{"compound": "(001) orthorhombic Sr-In-Bi compound SrIn2Bi surface", "space_group": "Pmmn, no. 59", "system": "film 15.2 angstroms in thickness", "method": "PBEsol", "surface energy [J/m2]": 0.52}
{"compound": "CoMnS3", "space_group": "P21/m", "system": "(010) surface, 11.4 Å film", "method": "LDA", "remark": "doubtful: it includes the strain energy of another functional's geometry", "surface energy [J/m2]": 1.02}
{"compound": "(100) orthorhombic La-Zn-Al compound LaZnAl surface", "space_group": "Imm2, no. 44", "system": "film 9.2 angstroms in thickness", "method": "HSE06", "remark": "doubtful: it includes the strain energy of another functional's geometry", "surface energy [J/m2]": 1.18}
{"compound": "SrV2O6", "space_group": "C2/m", "system": "(110) surface, 13.4 Å film", "method": "LDA", "surface energy [J/m2]": 0.71}
{"compound": "monoclinic MgBeSe2 (magnesium beryllium selenide)", "space_group": "Cm, no. 8", "system": "(010) facet, film 5.8 angstroms in thickness", "method": "PBEsol", "surface energy [J/m2]": 0.50}
{"compound": "orthorhombic BaAg2AlSe4 (barium silver aluminum selenide)", "space_group": "I222, no. 23", "system": "(100) facet, film 10.4 angstroms in thickness", "method": "PBEsol+D3(BJ)", "remark": "doubtful: it includes the strain energy of another functional's geometry", "surface energy [J/m2]": 0.67}
{"compound": "(001) monoclinic Ce-Ru-Sn compound CeRuSn surface", "space_group": "C2/m, no. 12", "system": "film 4.8 angstroms in thickness", "method": "PBEsol", "surface energy [J/m2]": 1.30}
{"compound": "(11-20) trigonal ZrTaCSn surface", "space_group": "P-3m1, no. 164", "system": "film 8.2 angstroms in thickness", "method": "HSE06", "remark": "doubtful: it includes the strain energy of another functional's geometry", "surface energy [J/m2]": 2.09}
{"compound": "(110) tetragonal Mo-Ni-Au compound MoNiAu2 surface", "space_group": "P4mm, no. 99", "system": "film 7.8 angstroms in thickness", "method": "vdW-DF3-opt1", "remark": "doubtful: it includes the strain energy of another functional's geometry", "surface energy [J/m2]": 1.91}
{"compound": "tetragonal HfTa4Si3 (hafnium tantalum silicide)", "space_group": "I4/mcm, no. 140", "system": "(100) facet, film 10.0 angstroms in thickness", "method": "PET-OMat-S (machine-learned potential)", "surface energy [J/m2]": 2.39}
{"compound": "KLiTlSb", "space_group": "R3m", "system": "(11-20) surface, 4.7 Å film", "method": "PET-OMAD-S (machine-learned potential)", "surface energy [J/m2]": 0.34}
{"compound": "orthorhombic TaMoO4 (tantalum molybdenum oxide)", "space_group": "Cmmm, no. 65", "system": "(100) facet, film 6.9 angstroms in thickness", "method": "r2SCAN", "surface energy [J/m2]": 1.04}
{"compound": "(010) orthorhombic V-Rh compound V2Rh3 surface", "space_group": "Immm, no. 71", "system": "film 3.6 angstroms in thickness", "method": "r2SCAN", "remark": "doubtful: it includes the strain energy of another functional's geometry", "surface energy [J/m2]": 2.22}
{"compound": "(110) tetragonal Ba-Mg-Ag compound Ba4Mg3Ag surface", "space_group": "P4/mmm, no. 123", "system": "film 11.9 angstroms in thickness", "method": "PBEsol", "surface energy [J/m2]": 0.46}
{"compound": "Ta2VFe", "space_group": "P4/mmm", "system": "(110) surface, 8.7 Å film", "method": "r2SCAN", "remark": "doubtful: it includes the strain energy of another functional's geometry", "surface energy [J/m2]": 2.71}
{"compound": "tetragonal KNa2VO4 (potassium sodium vanadium oxide)", "space_group": "I-42m, no. 121", "system": "(100) facet, film 11.5 angstroms in thickness", "method": "PET-OMat-S+D3(BJ) (machine-learned potential)", "surface energy [J/m2]": 0.67}
{"compound": "Ta7Ir6", "space_group": "R-3m", "system": "(10-11) surface, 4.5 Å film", "method": "r2SCAN", "surface energy [J/m2]": 2.96}
{"compound": "Ru5Co", "space_group": "R32", "system": "(10-10) surface, 5.3 Å film", "method": "PET-OMat-S (machine-learned potential)", "surface energy [J/m2]": 3.10}
{"compound": "(11-20) trigonal Ca2TeCl2 surface", "space_group": "P-3m1, no. 164", "system": "film 9.0 angstroms in thickness", "method": "PBEsol", "surface energy [J/m2]": 0.46}
{"compound": "cubic Tl2PtCl6 (thallium platinum chloride)", "space_group": "Fm-3m, no. 225", "system": "(111) facet, film 11.2 angstroms in thickness", "method": "r2SCAN", "surface energy [J/m2]": 0.09}
{"compound": "(001) monoclinic Bi3Te2Se2 surface", "space_group": "C2/m, no. 12", "system": "film 14.8 angstroms in thickness", "method": "r2SCAN+D4", "remark": "doubtful: it includes the strain energy of another functional's geometry", "surface energy [J/m2]": 0.26}
{"compound": "Ti5Ni3", "space_group": "P4/mmm", "system": "(110) surface, 8.4 Å film", "method": "r2SCAN", "surface energy [J/m2]": 1.95}
{"compound": "BaCuSn", "space_group": "P4/nmm", "system": "(100) surface, 4.7 Å film", "method": "r2SCAN", "surface energy [J/m2]": 0.60}
{"compound": "orthorhombic Y3AlSe2 (yttrium aluminum selenide)", "space_group": "Immm, no. 71", "system": "(001) facet, film 19.0 angstroms in thickness", "method": "r2SCAN", "surface energy [J/m2]": 1.05}
{"compound": "(100) tetragonal Zr-Pd-Au compound ZrPd2Au surface", "space_group": "I4/mmm, no. 139", "system": "film 6.0 angstroms in thickness", "method": "PBEsol", "surface energy [J/m2]": 2.10}
{"compound": "monoclinic ScBiS3 (scandium bismuth sulfide)", "space_group": "P21/m, no. 11", "system": "(100) facet, film 12.2 angstroms in thickness", "method": "BEEF-vdW", "remark": "doubtful: it includes the strain energy of another functional's geometry", "surface energy [J/m2]": 0.56}
{"compound": "(010) orthorhombic Ag-Cu compound AgCu6 surface", "space_group": "Immm, no. 71", "system": "film 8.7 angstroms in thickness", "method": "HSE06", "remark": "doubtful: it includes the strain energy of another functional's geometry", "surface energy [J/m2]": 1.25}
{"compound": "hexagonal Nb2GaN (niobium gallium nitride)", "space_group": "P63/mmc, no. 194", "system": "(11-20) facet, film 7.8 angstroms in thickness", "method": "HSEsol", "remark": "doubtful: it includes the strain energy of another functional's geometry", "surface energy [J/m2]": 2.18}
{"compound": "(100) tetragonal Rh-Ni-Cu compound RhNi4Cu4 surface", "space_group": "I4/mmm, no. 139", "system": "film 7.6 angstroms in thickness", "method": "PBEsol", "surface energy [J/m2]": 2.34}
{"compound": "YNiGa2", "space_group": "Cmcm", "system": "(001) surface, 13.1 Å film", "method": "PBEsol", "surface energy [J/m2]": 1.69}
{"compound": "Ir2Co5", "space_group": "C2/m", "system": "(001) surface, 11.2 Å film", "method": "MACE-MPA-0 (machine-learned potential)", "surface energy [J/m2]": 2.49}
{"compound": "monoclinic SrScAgTe3 (strontium scandium silver telluride)", "space_group": "P21/m, no. 11", "system": "(100) facet, film 16.2 angstroms in thickness", "method": "r2SCAN", "surface energy [J/m2]": 0.56}